Relaxed structures from a DFT study of interstitial O near the interface of SiO2 on the polar faces of 4H-SiC

They can include metastable forms and reference structures, such as a clean host or a free molecule. Learned potentials proposed many of the starting structures, and made any amorphous part.

A periodic cell (C91H8O64Si120), relaxed in r2SCAN:
283
Lattice="11.0972 0 0 -0.4268 11.089 0 -0.8096 0.6209 25.9901" pbc="T T T"
C 4.04 4.636 0.507
C 3.152 7.63 0.628
C 7.935 1.042 0.736
C 4.897 1.643 0.666
C 0.952 5.301 0.727
C 6.136 6.863 0.701
C 8.248 9.028 0.703
C 10.831 0.112 0.767
C 1.863 2.384 0.765
C 9.991 3.05 0.78
C 7.011 3.89 0.777
C 9.162 6.065 0.815
C 0.163 8.288 0.802
C 5.285 9.821 0.777
C 2.294 10.559 0.762
Si 3.599 2.905 1.248
Si 2.735 5.856 1.169
Si 6.572 2.176 1.349
Si 5.718 5.13 1.294
Si 4.859 8.088 1.33
Si 1.875 8.818 1.344
Si 7.012 10.323 1.272
Si 1.439 0.662 1.382
Si 0.583 3.579 1.383
Si 8.717 4.316 1.389
Si -0.245 6.585 1.432
Si 7.833 7.321 1.351
Si 9.961 9.498 1.375
Si 4.011 11.043 1.363
Si 9.612 1.365 1.493
C 2.737 5.844 3.124
C 6.579 2.151 3.235
C 3.603 2.901 3.17
C 5.715 5.111 3.194
C 7.862 7.318 3.233
C 4.865 8.073 3.215
C 1.891 8.805 3.232
C 7.02 10.312 3.191
C 4.021 11.035 3.241
C 1.455 0.668 3.261
C 9.588 1.388 3.328
C 0.604 3.609 3.261
C 8.722 4.354 3.262
C -0.235 6.571 3.286
C 9.986 9.52 3.257
Si 5.297 3.387 3.843
Si 2.326 4.127 3.822
Si 4.437 6.341 3.821
Si 1.484 7.071 3.849
Si 6.58 8.571 3.835
Si 6.158 0.429 3.86
Si 3.171 1.178 3.857
Si 0.197 1.895 3.919
Si 8.286 2.632 3.889
Si 10.432 4.843 3.89
Si 7.426 5.593 3.853
Si 9.57 7.803 3.886
Si 3.594 9.306 3.864
Si 0.606 10.025 3.879
Si 8.714 10.75 3.896
C 5.308 3.38 5.743
C 2.336 4.125 5.733
C 7.437 5.595 5.744
C 4.449 6.342 5.726
C 1.488 7.072 5.745
C 6.586 8.564 5.734
C 6.165 0.416 5.752
C 3.178 1.172 5.759
C 0.195 1.897 5.793
C 8.292 2.631 5.769
C 10.437 4.849 5.769
C 9.58 7.806 5.768
C 3.602 9.303 5.758
C 0.616 10.029 5.773
C 8.719 10.754 5.777
Si 1.477 0.668 6.402
Si 9.575 1.395 6.387
Si 6.582 2.137 6.377
Si 3.608 2.893 6.385
Si 0.635 3.628 6.381
Si 8.724 4.36 6.373
Si 5.726 5.11 6.36
Si 2.758 5.843 6.381
Si -0.22 6.578 6.371
Si 7.862 7.327 6.362
Si 4.881 8.066 6.369
Si 1.903 8.797 6.388
Si 10.006 9.531 6.398
Si 7.012 10.277 6.394
Si 4.033 11.025 6.389
C 8.734 4.358 8.25
C 5.73 5.111 8.242
C -0.21 6.582 8.247
C 7.867 7.332 8.238
C 1.481 0.671 8.292
C 9.58 1.391 8.259
C 6.585 2.127 8.259
C 3.615 2.887 8.284
C 0.646 3.629 8.26
C 2.761 5.842 8.278
C 4.89 8.063 8.264
C 1.909 8.797 8.278
C 10.014 9.536 8.283
C 7.019 10.28 8.285
C 4.038 11.021 8.284
Si 6.997 3.858 8.839
Si 9.167 6.114 8.831
Si 7.878 0.917 8.917
Si 4.887 1.653 8.937
Si 1.913 2.402 8.925
Si 10.043 3.106 8.854
Si 4.038 4.609 8.917
Si 1.056 5.347 8.913
Si 6.171 6.83 8.886
Si 3.193 7.566 8.914
Si 0.201 8.301 8.903
Si 8.301 9.046 8.906
Si 5.314 9.785 8.919
Si 2.335 10.524 8.914
Si -0.661 11.266 8.911
C 10.061 3.094 10.716
C 6.997 3.848 10.69
C 9.174 6.119 10.681
C 7.888 0.921 10.827
C 1.917 2.41 10.831
C 4.048 4.61 10.824
C 1.061 5.344 10.823
C 6.182 6.826 10.78
C 3.204 7.567 10.819
C 0.203 8.295 10.794
C 8.307 9.045 10.803
C 5.323 9.784 10.822
C 2.338 10.525 10.801
C -0.659 11.273 10.804
C 4.891 1.653 10.864
Si 8.743 4.354 11.111
Si 1.483 0.675 11.411
Si 5.784 5.091 11.391
Si -0.246 6.562 11.408
Si 7.895 7.298 11.397
Si 1.908 8.799 11.416
Si 10.025 9.542 11.408
Si 7.032 10.279 11.447
Si 9.597 1.425 11.459
Si 6.617 2.163 11.453
Si 3.612 2.902 11.499
Si 0.614 3.622 11.461
Si 2.776 5.845 11.457
Si 4.92 8.055 11.452
Si 4.037 11 11.473
C 8.755 4.338 12.836
C 1.494 0.676 13.267
C 5.833 5.077 13.271
C -0.268 6.535 13.314
C 7.92 7.269 13.296
C 1.899 8.796 13.289
C 10.035 9.557 13.28
C 7.039 10.279 13.337
C 9.6 1.45 13.44
C 6.637 2.174 13.385
C 0.581 3.626 13.414
C 2.8 5.859 13.364
C 4.95 8.045 13.38
C 4.043 10.982 13.392
C 3.6 2.921 13.461
Si 7.652 5.437 13.809
Si 8.371 2.878 13.892
Si 10.212 4.792 13.864
Si 4.574 6.296 13.919
Si 1.442 7.076 13.905
Si 9.613 7.815 13.871
Si 0.642 10.044 13.892
Si 8.747 10.775 13.948
Si 6.189 0.428 13.972
Si 3.183 1.145 13.957
Si 0.243 1.873 13.995
Si 5.366 3.41 13.963
Si 2.264 4.194 14.046
Si 6.683 8.526 13.971
Si 3.596 9.209 13.986
C 8.734 4.404 15.161
H 1.289 7.161 15.354
O 9.551 7.949 15.504
O 0.709 10.211 15.539
O 6.081 0.443 15.59
O 2.985 1.031 15.588
O 5.54 3.618 15.595
O 4.81 6.154 15.552
O 7.004 8.568 15.606
O 3.441 8.889 15.588
O 8.752 10.52 15.582
O 0.451 1.662 15.656
O 2.01 4.479 15.664
Si 1.558 0.554 16.216
H 8.713 4.443 16.248
Si 8.499 9.01 16.16
Si 5.211 4.904 16.522
Si 3.251 8.187 17.036
H 10.382 1.79 17.075
Si 2.428 5.125 17.1
O 2.505 6.745 17.093
Si 6.217 0.757 17.157
O 7.44 1.79 17.36
O 3.904 4.544 17.405
O 4.87 1.478 17.725
O 6.295 5.275 17.658
O 4.707 8.077 17.709
O 8.749 8.967 17.733
O 1.699 0.433 17.818
O 10.018 1.565 17.942
O 6.062 10.414 17.884
O 2.41 9.192 17.956
O 1.522 4.594 18.329
Si 8.611 2.16 18.414
O 8.718 3.784 18.559
Si 5.601 9.046 18.633
O 8.972 6.507 18.746
Si 1.65 10.292 18.822
Si 8.406 8.009 18.987
Si 4.56 2.224 19.137
O 6.799 8.083 19.109
O 3.005 2.626 19.316
Si 5.887 5.039 19.252
O 0.284 9.49 19.262
O 5.509 3.479 19.421
Si 8.7 5.097 19.513
Si 1.885 3.728 19.668
H 4.82 5.925 19.707
O 8.19 1.437 19.807
O 4.785 9.508 19.939
O -0.4 10.607 19.963
O 7.218 5.254 20.149
O 4.991 1.136 20.245
O 0.522 3.032 20.204
O 2.491 10.691 20.158
O 8.985 8.6 20.365
Si 4.054 10.754 20.645
O 9.787 4.888 20.682
O 2.418 4.699 20.884
Si 9.821 9.769 21.074
Si -0.519 3.621 21.31
Si 8.543 1.252 21.367
O 9.525 2.488 21.747
O 8.883 10.939 21.659
O 1.02 6.741 21.771
O 7.176 1.199 22.242
Si 1.632 5.289 22.182
O -0.331 9.062 22.173
O 4.515 10.671 22.196
O 0.407 4.242 22.511
Si 0.152 7.656 22.787
Si 5.557 11.563 23.08
O 9.935 6.788 23.212
O 2.517 5.545 23.514
O 5.108 1.501 23.92
O 8.812 4.45 24.096
O 1.113 7.936 24.067
O 4.075 3.703 24.223
O 6.186 10.662 24.248
O 9.726 2.014 24.319
O 5.061 5.991 24.316
O 3.915 8.189 24.271
O 6.655 8.245 24.286
O 2.375 10.135 24.337
O -0.027 11.224 24.334
O 2.537 1.621 24.399
O 8.713 10.339 24.377
Si 9.566 5.866 24.477
Si 3.656 5.184 24.611
Si 3.995 2.221 24.789
Si 5.298 7.514 24.824
Si 2.423 8.576 24.77
Si 7.297 9.668 24.837
Si 1.467 11.323 24.912
Si 9.612 11.615 24.898
Si 8.769 3.115 25.045
O 7.409 2.147 25.326
O -0.113 5.661 25.287
O 8.523 6.753 25.357
H 0.977 3.017 25.66
H 6.235 4.497 25.672
H -0.664 8.864 25.697
H 4.446 10.458 25.674

A periodic cell (C91H8O64Si120, charge +1, net moment 1 μB), relaxed in r2SCAN:
283
Lattice="11.0972 0 0 -0.4268 11.089 0 -0.8096 0.6209 25.9901" pbc="T T T"
C 4.048 4.633 0.51
C 3.164 7.636 0.624
C 10.836 0.119 0.75
C 7.94 1.05 0.722
C 4.89 1.649 0.695
C 0.96 5.301 0.716
C 6.144 6.865 0.699
C 8.255 9.033 0.688
C 1.867 2.391 0.769
C 9.998 3.051 0.77
C 7.015 3.892 0.773
C 9.177 6.067 0.792
C 0.174 8.292 0.795
C 5.291 9.826 0.77
C 2.298 10.564 0.758
Si 2.745 5.864 1.163
Si 6.571 2.181 1.35
Si 3.598 2.912 1.262
Si 5.723 5.134 1.294
Si 7.839 7.331 1.34
Si 4.867 8.095 1.327
Si 1.884 8.825 1.339
Si 7.017 10.328 1.259
Si 1.44 0.667 1.376
Si 0.584 3.582 1.382
Si 8.723 4.318 1.376
Si -0.236 6.596 1.428
Si 9.966 9.507 1.361
Si 4.011 11.045 1.368
Si 9.616 1.368 1.483
C 2.741 5.847 3.121
C 6.584 2.153 3.235
C 3.604 2.905 3.179
C 5.719 5.113 3.193
C 7.87 7.32 3.224
C 4.871 8.076 3.212
C 1.896 8.808 3.228
C 9.991 9.524 3.247
C 7.025 10.315 3.182
C 4.023 11.035 3.244
C 1.457 0.672 3.257
C 9.592 1.391 3.321
C 0.606 3.613 3.26
C 8.727 4.359 3.251
C -0.229 6.573 3.28
Si 5.298 3.391 3.845
Si 2.326 4.133 3.825
Si 7.429 5.597 3.848
Si 4.44 6.346 3.82
Si 1.489 7.077 3.847
Si 6.583 8.576 3.829
Si 6.16 0.431 3.858
Si 3.172 1.181 3.858
Si 0.199 1.899 3.916
Si 8.289 2.636 3.884
Si 10.433 4.848 3.886
Si 9.573 7.81 3.881
Si 3.597 9.309 3.865
Si 0.609 10.03 3.875
Si 8.717 10.755 3.89
C 5.309 3.381 5.743
C 2.337 4.128 5.734
C 7.439 5.597 5.74
C 4.45 6.344 5.724
C 1.49 7.075 5.743
C 6.588 8.566 5.729
C 6.166 0.417 5.75
C 3.179 1.173 5.759
C 0.196 1.899 5.791
C 8.294 2.633 5.765
C 10.438 4.852 5.765
C 9.582 7.809 5.763
C 3.604 9.304 5.758
C 0.618 10.031 5.77
C 8.721 10.756 5.772
Si 1.478 0.669 6.403
Si 9.577 1.397 6.385
Si 6.584 2.137 6.377
Si 3.609 2.893 6.387
Si 0.635 3.63 6.382
Si 8.725 4.362 6.371
Si 5.728 5.111 6.359
Si 2.76 5.845 6.382
Si -0.218 6.579 6.37
Si 7.864 7.327 6.359
Si 4.883 8.066 6.369
Si 1.905 8.798 6.388
Si 10.009 9.533 6.396
Si 7.014 10.278 6.393
Si 4.035 11.026 6.39
C 8.732 4.36 8.248
C 5.728 5.113 8.241
C -0.211 6.584 8.246
C 7.865 7.334 8.234
C 1.479 0.673 8.291
C 9.578 1.393 8.258
C 6.582 2.128 8.258
C 3.613 2.888 8.284
C 0.645 3.631 8.26
C 2.76 5.844 8.278
C 4.889 8.065 8.262
C 1.908 8.799 8.277
C 10.012 9.538 8.28
C 7.016 10.281 8.283
C 4.036 11.023 8.284
Si 6.996 3.858 8.84
Si 9.167 6.116 8.831
Si 7.877 0.918 8.918
Si 4.885 1.653 8.941
Si 1.912 2.402 8.93
Si 10.042 3.107 8.856
Si 4.037 4.609 8.921
Si 1.056 5.348 8.917
Si 6.17 6.831 8.888
Si 3.192 7.566 8.917
Si 0.201 8.302 8.904
Si 8.3 9.046 8.906
Si 5.313 9.785 8.921
Si 2.334 10.524 8.917
Si -0.661 11.267 8.913
C 10.058 3.095 10.717
C 6.991 3.849 10.689
C 9.17 6.121 10.679
C 7.884 0.924 10.825
C 1.913 2.411 10.834
C 4.044 4.61 10.826
C 1.057 5.344 10.826
C 6.176 6.828 10.78
C 3.2 7.568 10.819
C 0.199 8.296 10.793
C 8.302 9.046 10.798
C 5.316 9.785 10.821
C 2.333 10.526 10.803
C -0.663 11.276 10.802
C 4.886 1.654 10.867
Si 8.735 4.36 11.112
Si 1.477 0.678 11.419
Si 5.777 5.095 11.395
Si -0.252 6.564 11.413
Si 7.888 7.301 11.398
Si 1.902 8.801 11.423
Si 10.018 9.544 11.407
Si 7.025 10.282 11.446
Si 9.591 1.428 11.464
Si 6.611 2.166 11.459
Si 3.606 2.904 11.511
Si 0.609 3.624 11.472
Si 2.77 5.847 11.465
Si 4.913 8.059 11.459
Si 4.028 11.002 11.481
C 8.754 4.335 12.835
C 1.486 0.676 13.273
C 5.829 5.076 13.271
C -0.273 6.535 13.315
C 7.914 7.268 13.292
C 1.893 8.795 13.292
C 10.028 9.557 13.274
C 7.032 10.279 13.329
C 9.594 1.452 13.436
C 6.631 2.174 13.387
C 0.575 3.624 13.423
C 2.795 5.858 13.368
C 4.942 8.046 13.384
C 4.033 10.981 13.396
C 3.593 2.919 13.471
Si 7.646 5.438 13.812
Si 8.363 2.88 13.897
Si 10.204 4.794 13.871
Si 4.569 6.297 13.928
Si 1.435 7.076 13.913
Si 9.605 7.817 13.87
Si 0.632 10.041 13.894
Si 8.739 10.779 13.94
Si 6.18 0.426 13.973
Si 3.173 1.143 13.974
Si 0.233 1.871 14.011
Si 5.359 3.411 13.971
Si 6.674 8.528 13.969
Si 3.586 9.21 14.003
Si 2.256 4.197 14.061
C 8.724 4.41 15.161
H 1.283 7.158 15.361
O 9.541 7.957 15.499
O 0.69 10.197 15.538
O 6.069 0.423 15.586
O 2.963 1.018 15.603
O 5.535 3.622 15.597
O 4.812 6.157 15.555
O 6.995 8.575 15.599
O 3.42 8.897 15.603
O 8.743 10.532 15.57
O 0.43 1.645 15.668
O 1.998 4.489 15.673
Si 8.488 9.024 16.147
Si 1.536 0.533 16.232
H 8.701 4.451 16.246
Si 5.205 4.906 16.53
Si 6.225 0.766 17.147
Si 2.421 5.134 17.113
O 2.505 6.752 17.1
Si 3.233 8.206 17.064
H 10.377 1.696 17.164
O 7.453 1.805 17.294
O 3.896 4.548 17.407
O 4.886 1.498 17.71
O 6.291 5.272 17.661
O 4.698 8.111 17.723
O 8.738 8.999 17.716
O 1.207 11.479 17.832
O 6.073 10.436 17.895
O 9.978 1.489 18.02
O 2.362 9.186 17.984
O 1.517 4.6 18.342
Si 8.583 2.182 18.391
O 8.763 3.802 18.478
O 8.931 6.513 18.639
Si 5.602 9.073 18.649
Si 1.59 10.27 18.87
Si 8.404 8.014 18.95
Si 4.546 2.227 19.123
O 6.808 8.121 19.139
O 2.974 2.583 19.257
Si 5.899 5.043 19.261
O 5.465 3.499 19.433
Si 8.726 5.112 19.436
O 0.256 9.598 19.45
Si 1.873 3.686 19.653
H 4.867 5.962 19.732
O 8.035 1.575 19.793
O 4.776 9.526 19.949
O 7.261 5.217 20.122
O 4.974 1.147 20.236
O 0.498 3.012 20.186
O 2.475 10.701 20.171
O 9.102 8.566 20.289
O 9.858 4.964 20.574
Si 4.036 10.77 20.644
Si -0.777 9.537 20.671
O 9.879 11.116 20.845
O 2.453 4.597 20.895
Si -0.541 3.668 21.259
Si 8.386 1.441 21.352
O 9.396 2.652 21.709
O 8.684 11.088 21.712
O 1.11 6.671 21.759
O -0.128 8.986 22.039
Si 1.667 5.207 22.178
O 4.482 10.695 22.199
O 7.056 1.339 22.267
O 0.386 4.226 22.488
Si 0.247 7.604 22.755
Si 5.521 11.568 23.092
O 9.997 6.79 23.193
O 2.522 5.448 23.531
O 5.077 1.401 24.044
O 8.822 4.469 24.099
O 1.169 7.902 24.058
O 6.239 10.64 24.18
O 9.716 2.012 24.289
O 4.17 3.686 24.254
O 5.061 5.998 24.313
O 3.945 8.218 24.269
O 6.682 8.22 24.293
O 2.378 10.147 24.335
O -0.017 11.232 24.319
O 2.518 1.657 24.419
O 8.751 10.311 24.378
Si 9.596 5.877 24.455
Si 3.683 5.157 24.616
Si 3.986 2.219 24.829
Si 5.311 7.517 24.82
Si 2.448 8.588 24.763
Si 7.325 9.653 24.811
Si 1.469 11.336 24.903
Si 9.618 11.615 24.867
Si 8.777 3.12 25.028
O 7.411 2.155 25.321
O -0.095 5.666 25.287
O 8.571 6.779 25.348
H 0.986 3.029 25.664
H 6.234 4.493 25.669
H -0.652 8.865 25.69
H 4.449 10.467 25.667

A periodic cell (C91H8O64Si120, charge -1, net moment 1 μB), relaxed in r2SCAN:
283
Lattice="11.0972 0 0 -0.4268 11.089 0 -0.8096 0.6209 25.9901" pbc="T T T"
C 4.047 4.637 0.506
C 3.159 7.63 0.627
C 7.946 1.046 0.733
C 4.911 1.64 0.659
C 0.96 5.304 0.725
C 6.144 6.865 0.7
C 8.257 9.031 0.697
C 10.838 0.116 0.764
C 1.871 2.386 0.763
C 10 3.054 0.783
C 7.02 3.892 0.776
C 9.172 6.069 0.812
C 0.171 8.291 0.801
C 5.292 9.821 0.778
C 2.303 10.562 0.761
Si 3.61 2.903 1.239
Si 2.743 5.857 1.166
Si 6.581 2.177 1.345
Si 5.725 5.132 1.29
Si 7.84 7.324 1.346
Si 4.865 8.089 1.328
Si 1.884 8.82 1.341
Si 7.021 10.324 1.265
Si 1.445 0.663 1.379
Si 0.592 3.583 1.381
Si 8.726 4.319 1.386
Si -0.237 6.588 1.431
Si 9.968 9.502 1.369
Si 4.019 11.044 1.361
Si 9.621 1.368 1.49
C 2.743 5.845 3.125
C 6.586 2.153 3.235
C 3.61 2.901 3.167
C 5.72 5.112 3.194
C 7.868 7.32 3.231
C 4.871 8.074 3.215
C 1.897 8.806 3.231
C 7.026 10.314 3.189
C 4.026 11.036 3.241
C 1.46 0.67 3.26
C 9.593 1.389 3.327
C 0.61 3.611 3.261
C 8.728 4.357 3.26
C -0.228 6.572 3.286
C 9.991 9.522 3.255
Si 5.302 3.388 3.842
Si 2.332 4.128 3.822
Si 4.442 6.342 3.821
Si 1.49 7.073 3.85
Si 6.585 8.572 3.833
Si 6.164 0.43 3.859
Si 3.177 1.179 3.857
Si 0.202 1.897 3.919
Si 8.291 2.633 3.888
Si 10.438 4.845 3.89
Si 7.431 5.595 3.852
Si 9.575 7.805 3.885
Si 3.599 9.307 3.864
Si 0.611 10.027 3.878
Si 8.719 10.752 3.895
C 5.31 3.38 5.744
C 2.34 4.125 5.734
C 7.439 5.595 5.745
C 4.451 6.343 5.727
C 1.491 7.073 5.747
C 6.588 8.565 5.734
C 6.167 0.417 5.753
C 3.181 1.173 5.76
C 0.198 1.898 5.794
C 8.294 2.632 5.77
C 10.44 4.849 5.769
C 9.583 7.807 5.768
C 3.605 9.304 5.759
C 0.619 10.03 5.773
C 8.722 10.755 5.777
Si 1.479 0.669 6.406
Si 9.577 1.396 6.389
Si 6.583 2.137 6.38
Si 3.61 2.893 6.389
Si 0.637 3.629 6.385
Si 8.726 4.361 6.375
Si 5.727 5.11 6.363
Si 2.761 5.843 6.384
Si -0.218 6.578 6.373
Si 7.864 7.327 6.363
Si 4.883 8.067 6.371
Si 1.906 8.798 6.39
Si 10.009 9.532 6.4
Si 7.014 10.278 6.396
Si 4.035 11.027 6.392
C 5.729 5.11 8.245
C -0.209 6.581 8.248
C 7.867 7.332 8.237
C 1.481 0.671 8.294
C 9.579 1.392 8.261
C 6.583 2.127 8.262
C 3.615 2.886 8.288
C 0.647 3.628 8.262
C 8.734 4.357 8.251
C 2.762 5.84 8.281
C 4.891 8.064 8.264
C 1.91 8.797 8.279
C 10.014 9.536 8.283
C 7.017 10.281 8.286
C 4.037 11.023 8.287
Si 6.997 3.858 8.845
Si 9.167 6.114 8.834
Si 7.877 0.919 8.923
Si 4.885 1.654 8.947
Si 1.913 2.402 8.935
Si 10.043 3.107 8.861
Si 4.036 4.607 8.927
Si 1.056 5.346 8.92
Si 6.17 6.829 8.89
Si 3.193 7.565 8.919
Si 0.201 8.3 8.906
Si 8.299 9.046 8.908
Si 5.312 9.786 8.925
Si 2.335 10.524 8.921
Si -0.661 11.266 8.915
C 10.06 3.094 10.72
C 6.994 3.847 10.694
C 9.172 6.118 10.682
C 7.885 0.923 10.83
C 1.914 2.409 10.84
C 4.044 4.606 10.833
C 1.059 5.341 10.829
C 6.177 6.824 10.78
C 3.203 7.565 10.818
C 0.201 8.293 10.793
C 8.301 9.044 10.8
C 5.316 9.785 10.825
C 2.336 10.525 10.805
C -0.661 11.273 10.804
C 4.886 1.654 10.874
Si 8.741 4.354 11.118
Si 1.48 0.673 11.424
Si 5.78 5.09 11.4
Si -0.247 6.561 11.415
Si 7.89 7.297 11.398
Si 1.907 8.797 11.423
Si 10.02 9.54 11.405
Si 9.595 1.425 11.467
Si 6.613 2.164 11.465
Si 3.604 2.899 11.525
Si 0.612 3.62 11.479
Si 2.774 5.844 11.468
Si 4.916 8.055 11.459
Si 7.026 10.28 11.45
Si 4.03 11.002 11.491
C 8.751 4.337 12.841
C 1.486 0.67 13.274
C 5.826 5.074 13.275
C -0.269 6.533 13.316
C 7.914 7.266 13.29
C 1.898 8.794 13.287
C 10.026 9.553 13.267
C 7.03 10.281 13.334
C 9.595 1.45 13.439
C 6.629 2.177 13.395
C 0.576 3.62 13.436
C 2.797 5.862 13.368
C 4.946 8.046 13.378
C 4.033 10.984 13.405
C 3.584 2.915 13.494
Si 7.645 5.435 13.814
Si 8.366 2.876 13.899
Si 10.207 4.791 13.875
Si 4.571 6.301 13.93
Si 1.441 7.08 13.917
Si 9.607 7.813 13.864
Si 0.633 10.034 13.891
Si 8.741 10.774 13.94
Si 6.179 0.429 13.987
Si 3.162 1.131 14.006
Si 0.24 1.857 14.024
Si 5.353 3.41 13.982
Si 6.676 8.526 13.968
Si 3.592 9.209 14.008
Si 2.253 4.209 14.079
C 8.726 4.405 15.166
H 1.292 7.171 15.363
O 9.54 7.944 15.49
O 0.676 10.163 15.525
O 6.077 0.452 15.6
O 2.938 0.978 15.627
O 5.513 3.625 15.609
O 4.825 6.162 15.553
O 7.001 8.57 15.595
O 3.455 8.889 15.594
O 8.746 10.521 15.566
O 0.434 1.614 15.668
O 1.985 4.559 15.681
Si 8.496 9.013 16.149
Si 1.515 0.471 16.288
H 8.703 4.445 16.253
Si 5.187 4.915 16.54
H 10.388 1.778 17.088
Si 2.403 5.228 17.123
O 2.498 6.842 17.129
Si 3.246 8.309 17.116
Si 6.205 0.771 17.175
O 7.419 1.825 17.351
O 3.866 4.6 17.411
O 4.859 1.496 17.727
O 6.274 5.238 17.683
O 4.738 8.099 17.72
O 8.756 8.986 17.707
O 9.989 1.578 17.945
O 6.075 10.44 17.9
O 1.089 11.398 17.864
O 2.544 9.431 17.976
O 1.491 4.673 18.338
Si 8.592 2.187 18.409
O 8.712 3.811 18.562
Si 5.618 9.069 18.663
O 8.938 6.525 18.767
O 0.574 8.675 18.948
Si 8.456 8.061 18.996
Si 1.33 10.147 19.007
Si 4.481 2.197 19.143
O 2.927 2.635 19.243
O 6.848 8.145 19.152
Si 5.845 5.007 19.275
O 5.428 3.458 19.461
Si 8.666 5.118 19.526
Si 1.841 3.75 19.642
H 4.796 5.922 19.716
O 8.165 1.465 19.798
O 4.822 9.515 19.978
O -0.049 10.63 19.952
O 0.467 3.079 20.176
O 7.18 5.225 20.164
O 4.832 1.103 20.262
O 9.133 8.7 20.291
O 2.407 10.505 20.27
O 9.739 4.917 20.712
Si 3.952 10.687 20.658
O 2.41 4.669 20.889
Si 10.058 9.868 20.932
Si 8.587 1.219 21.334
Si -0.557 3.642 21.307
O 9.026 10.97 21.561
O 9.491 2.51 21.752
O 1.037 6.731 21.773
O -0.257 9.096 22.149
O 7.22 1.095 22.221
Si 1.624 5.274 22.176
O 4.487 10.647 22.209
O 0.386 4.244 22.511
Si 0.174 7.686 22.754
Si 5.557 11.526 23.047
O 9.955 6.822 23.211
O 2.516 5.516 23.515
O 5.146 1.513 23.888
O 8.819 4.473 24.106
O 1.126 7.929 24.064
O 4.108 3.703 24.235
O 9.751 2.036 24.325
O 5.066 5.993 24.316
O 3.924 8.191 24.274
O 6.668 8.24 24.287
O 2.387 10.135 24.347
O 6.162 10.652 24.263
O -0.018 11.233 24.341
O 2.562 1.619 24.396
O 8.704 10.367 24.364
Si 9.587 5.89 24.464
Si 3.663 5.18 24.603
Si 4.03 2.211 24.77
Si 5.306 7.517 24.82
Si 2.427 8.573 24.762
Si 7.298 9.675 24.825
Si 1.479 11.327 24.906
Si 9.617 11.628 24.886
Si 8.783 3.13 25.042
O 7.425 2.154 25.326
O -0.102 5.66 25.288
O 8.548 6.773 25.358
H 0.983 3.018 25.658
H 6.24 4.499 25.672
H -0.655 8.864 25.696
H 4.453 10.457 25.675
